Simulation summary

formula & symmetry & method & DOS near EF (about ±0.2 eV) [states/eV per atom] \\
\hline
La8Te & P-62m & DFT-PBE & 1.498 \\